First-principles data

gaseous Ga(AsH3), name: (arsine)gallium | binary-encounter-Bethe (BEB) theory on G0W0 levels//ωB97X-D3(BJ) (remark: not checked against measurements) | electron energy at which the ionization cross section peaks 52 eV
the reaction Ir(CH2CHCH2)* → Ir* + CH2CHCH2* on Si-terminated IrSi(011) (axes b < a < c) precovered with 15.3 Si per nm², 1.57 nm² cell | rev-vdW-DF2 (remark: this method missed its lab check on clean surfaces' barriers; the surface itself rearranges; the layer is metastable; the clean surface was searched harder than the layer; no saddle was found on the path) | difference in the proposed energy profile's maximum, precovered minus clean surface, with the gas phase as energy zero -2.95 eV
α-cristobalite SiO2(101) surface with 4.9 single silanol groups per nm², band of the Si-O stretch of OH bonded to Si (mixed with the motion of the slab's own bonds; 3 modes per cell) at the reacting site before the step Hf-O-H* + ZnEt2 → Hf-O-ZnEt* + C2H6 (earlier: HfCl4 binds at O-H and loses Cl as HCl, then H2O replaces the grafted group's Cl with OH, releasing HCl (three times)), 1.6 nm² cell | GGA-PBEsol (remark: not checked against measurements) | infrared intensity I⊥ (per cell, field perpendicular to the surface plane) 77 km/mol
clean Ir(111), band of the skeletal bend at N bonded to two C and two Ir (mixed with the skeletal bend at Ir bonded to 9 Ir and N; antisymmetric Ir-N stretch of N bonded to two C and two Ir; the 2nd highest in wavenumber of 3 such; one mode per cell) at the reacting site after the step Ti(NMe2)4 → Ti(NMe2)3* + NMe2*, 1.0 nm² cell | r2SCAN+rVV10 (remark: such values missed their lab check in r2SCAN+rVV10; the product may have lower forms) | harmonic vibrational frequency 426 cm-1 | harmonic freq. (deuterated, H → D) 374 cm-1